Computed values

compound, space group, system, theory, remark, result
NiO4V, "C2/m, No. 12", at 300 K, r2SCAN+U, -, "lattice contribution to the thermal conductivity along a within one grain of size 100 nm 6.7 W/m-K; single-grain lattice thermal conductivity κl (b axis, 100 nm grain) 8.4 W/m-K; lattice thermal conductivity κL of an individual 100 nm crystallite along the c axis 3.8 W/m-K"
La2MgO4, "Cmce, No. 64", -, r2SCAN, -, shortest Mg–O distance 1.97 Å; shortest La–O distance 2.34 Å
Nd2O4, "C2/m, No. 12", holes, r2SCAN with spin–orbit coupling, -, "S (300 K, doping 1e+18 cm⁻³) 679 uV/K; S (300 K, doping 1e+19 cm⁻³) 481 uV/K; S (300 K, doping 1e+20 cm⁻³) 290 uV/K; S (300 K, doping 1e+21 cm⁻³) 138 uV/K"
Ca2Mn2O2SSe, "Cm, No. 8", at 300 K, r2SCAN, -, "lattice contribution to the thermal conductivity along a within one grain of size 100 nm 2.2 W/m-K; single-grain lattice thermal conductivity κl (b axis, 100 nm grain) 3.5 W/m-K; lattice thermal conductivity κL of an individual 100 nm crystallite along the c axis 2.2 W/m-K"
KO2Sc, "R-3m, No. 166", -, r2SCAN, -, mean force-constant self-term for K 66 N/m; mean force-constant self-term for Sc 240 N/m; mean force-constant self-term for O 153 N/m
Mg2Ge2As3P, C2, -, HSE06, -, clamped-ion dielectric permittivity ε(∞) 9.10; n 3.02; optical anisotropy Δn 0.116; sub-bandgap reflectance 0.252; optical polarizability 33.4 Å³ per formula unit
Hf6Co23, Fm-3m, -, r2SCAN, -, mean force-constant self-term for Hf 133 N/m; mean force-constant self-term for Co 173 N/m
As7Ga8Sb, "F-43m, No. 216", -, r2SCAN, -, specific heat (300 K) 0.311 J g⁻¹ K⁻¹
In2O6SnZn, "R3, No. 146", -, r2SCAN, -, rms thermal displacement of O atoms parallel to c at 298 K 0.082 Å; square root of the mean-square displacement (MSD) of O along an axis normal to c at 298 K 0.074 Å
Al4SnO7, Pmn21, at 600 K, r2SCAN, -, frequency below which phonons contribute 50% of κL in 100 nm grains 67 cm-1; frequency below which phonons contribute 90% of κL in 100 nm grains 372 cm-1
SrCd2As2, P-3m1, at 300 K, r2SCAN+rVV10, -, "lattice contribution to the thermal conductivity along a within one grain of size 100 nm 2.3 W/m-K; single-grain lattice thermal conductivity κl (b axis, 100 nm grain) 2.3 W/m-K; lattice thermal conductivity κL of an individual 100 nm crystallite along the c axis 1.5 W/m-K"
Al4CdSSb4, "R3m, No. 160", -, r2SCAN+rVV10, -, mean phonon frequency ⟨ω⟩ for Cd atoms 89 cm-1; mean phonon frequency ⟨ω⟩ for Al atoms 288 cm-1; mean phonon frequency ⟨ω⟩ for Sb atoms 121 cm-1; mean phonon frequency ⟨ω⟩ for S atoms 230 cm-1
BiNiO3, "R3, No. 146", -, r2SCAN+U and HSE06, signs depend on the cell's orientation, "piezoelectric polarisation per unit strain, e11 0.16 C m⁻²; piezoelectric polarisation per unit strain, e14 -0.15 C m⁻²; piezoelectric polarisation per unit strain, e15 -0.24 C m⁻²; piezoelectric polarisation per unit strain, e22 -0.23 C m⁻²; piezoelectric polarisation per unit strain, e31 0.65 C m⁻²; piezoelectric polarisation per unit strain, e33 0.91 C m⁻²"
Na2O3Sn, "C2/c, No. 15", at 300 K, r2SCAN, -, frequency below which phonons contribute 50% of κL in 100 nm grains 89 cm-1; frequency below which phonons contribute 90% of κL in 100 nm grains 228 cm-1
O7ScSi2Y, "C2, No. 5", -, r2SCAN, signs depend on the cell's orientation, "piezoelectric polarisation per unit strain, e34 0.64 C m⁻²; piezoelectric polarisation per unit strain, e36 -0.23 C m⁻²"
ClO3SeTb, "Pnma, No. 62", -, r2SCAN, -, mean phonon frequency ⟨ω⟩ for Tb atoms 133 cm-1; mean phonon frequency ⟨ω⟩ for Se atoms 258 cm-1; mean phonon frequency ⟨ω⟩ for Cl atoms 143 cm-1; mean phonon frequency ⟨ω⟩ for O atoms 429 cm-1